Compound	System	Theory	Remark	Segregation energy from a substitutional site in bulk CuAl2 (negative if bound) (most stable site) [eV]
θ-CuAl₂ with Co substituted on Cu sites at the (101)[010] symmetric tilt grain boundary	areal solute density 1/0.92 nm⁻²	r2SCAN	not checked against measurements; a lower structure of the clean boundary exists	-0.20